Calculated properties

Mo (molybdenum) (Im-3m, cubic), relaxed [111] tensile loading at a fixed hydrostatic pressure of 4 GPa, with the pressurized crystal as the stress and strain reference by RPBE (remark: not checked against measurements) -> tensile σ_ideal (first true-stress peak) 30.7 GPa, engineering strain at the peak of the tensile stress–strain curve 22.5 %
diamond cubic Si (Fd-3m), Pt on Si's site, net spin 0 μB at charge 0 and 1 μB at charge -1 by r2SCAN (remark: the spin is unsure; such values missed their lab check) -> E_rel (q = 0, from the q = -1 geometry) 0.13 eV, Huang–Rhys factor in charge state 0, starting from the geometry of charge state -1 8.5, effective mode energy in charge state 0, one-dimensional 0/-1 configuration coordinate 15 meV, E_rel (q = -1, from the q = 0 geometry) 0.10 eV, Huang–Rhys factor in charge state -1, starting from the geometry of charge state 0 8.4, effective mode energy in charge state -1, one-dimensional 0/-1 configuration coordinate 12 meV
a-SiO2 (4.1 OH/nm²), O atom (in C3H9O3Si; bonded to C and Si; accepting an H bond from O) of the adsorbed product of the step O-H* + SiPh(OMe)3 → O-Si(OMe)3* + C6H6, surface coverage 0.69 nm⁻² by r2SCAN on r2SCAN+rVV10 geometries (remark: one small patch, and a learned potential made the glass; the surface is metastable, as it has a lower form; the product may have lower forms) -> Bader effective charge of oxygen in the ground state -1.38 e, O Bader charge (core-hole state, incl. hole charge) -0.78 e, adsorbate Bader electron gain in the core-hole state (overstates charge transfer) 0.10
gas-phase dissociation nBuNH2 → nPr + CH2NH2, parent molecule: butylamine by ωB97M-V//ωB97X-D3(BJ) (remark: not checked against measurements) -> 0 K bond dissociation energy 3.41 eV